Compound	System	Method	Remark	Result
trimethylsilylated α-cristobalite SiO$_2$(101) with 2.4 OSiMe3 and 2.4 OH per nm²	etch step (*O)Si(CH3)3 + HF(g) + HF(g) → (*O)SiF(CH3)2 + CH4(g) + HF(g) (HF replacing CH3, with a second HF as the proton's relay), A = 1.63 nm² per surface cell	transition-state theory on HSE06-D3(BJ)//r2SCAN+rVV10	r2SCAN+rVV10 missed its lab check on barriers; a higher saddle may lie on the way	log10 of the rate constant of crossing the barrier in s⁻¹ (from the adsorbed state, 25 °C) -21.5; log10 of the rate constant of crossing the barrier in s⁻¹ (from the adsorbed state, 250 °C) -6.8; log10 of the rate constant of crossing the barrier in s⁻¹ (from the adsorbed state, 600 °C) 1.0
β-Si$_3$N$_4$(0001) surface with 6.0 NH$_2$/nm² and 6.0 NH/nm²	reaction Al-N-H* + Ti(NMe2)4 → Al-N-Ti(NMe2)3* + HNMe2 (next cycle's ligand exchange; following N-H* + AlMe3 → N-AlMe2* + CH4 and then N-AlMe2* + NH3 → N-AlMe(NH2)* + CH4 and then N-AlMe(NH2)* + NH3 → N-Al(NH2)2* + CH4; the grafted Al is bonded to one N and two NH2 of the surface), lateral cell size 1.50 nm²	transition-state theory on rev-vdW-DF2//r2SCAN+rVV10	r2SCAN+rVV10 missed its lab check on barriers	log10 of the rate constant of crossing the barrier in s⁻¹ (from the adsorbed state, 100 °C) 4.9; log10 of the rate constant of crossing the barrier in s⁻¹ (from the adsorbed state, 200 °C) 6.3; log10 of the rate constant of crossing the barrier in s⁻¹ (from the adsorbed state, 300 °C) 7.3; log10 of the rate constant of crossing the barrier in s⁻¹ (from the adsorbed state, 400 °C) 8.0
otherwise Cl-terminated Ge(001)-(2×1)	reaction Br* + H* → HBr(g) (recombinative desorption) at the two atoms of one dimer (Ge-Br and Ge-H), lateral cell area of 2.56 nm²	transition-state theory on rev-vdW-DF2//r2SCAN+rVV10	r2SCAN+rVV10 missed its lab check on barriers; the products lie above the transition state	log10 of the rate constant of crossing the barrier in s⁻¹ (300 °C) 2.3; log10 of the rate constant of crossing the barrier in s⁻¹ (400 °C) 3.9; log10 of the rate constant of crossing the barrier in s⁻¹ (500 °C) 5.1